DFT-HSE06 gives Na2NbVS4 (P-6m2) (remark: doubtful: a missing or small moment may come from starting with too little spin, or none) a computed largest energy gap near the Fermi level of 0.325 eV and a computed energy gap between occupied and unoccupied states of 0.325 eV.

HSE03+SOC predicts that a (101)-oriented IrIn2 surface (No. 140) (10.7 Å thick) has a density of states within about 0.2 eV of the Fermi energy of 0.303 states/eV per atom.

DFT-r2SCAN predicts that a neutral Sn vacancy (site 4 of 5) in Au4AgCu2Sn5 (P3m1) (36-atom cell, from the pure elements) (remark: doubtful) has an energy of formation of 0.92 eV.

mBEEF gives a (010)-oriented Ba2HgO2Br2 surface (No. 12) (8.5 Å thick) (remark: doubtful: it includes the strain energy of another functional's geometry) a surface energy σ of 0.42 J m-2.